{"compound": "IrNi₁₂Ga₃", "space_group": "P4/mmm", "method": "r2SCAN", "DOS near E_F (about ±0.4 eV) [states/eV per atom]": 0.806, "spin polarization ratio near the Fermi energy [%]": -38.43, "largest on-site spin moment [μ_B]": 0.767}
{"compound": "C46H54Si2", "space_group": "P-1", "method": "vdW-DF-C09", "remark": "doubtful: the cell isn't fully relaxed", "harmonic mean of the directional hole effective masses [m_0]": 1.170}
{"compound": "PtCu₃", "space_group": "Pm3̄m", "system": "under uniaxial strain of +3% in the [110] direction", "method": "MACE-MPA-0 (machine-learned potential)", "ΔE vs. the undeformed cell [meV/atom]": 4.842, "tension-positive uniaxial stress [GPa]": 3.685}
{"compound": "delafossite LaCuO₂", "space_group": "R3̄m", "method": "r2SCAN0", "calculated minimum direct band gap [eV]": 5.069}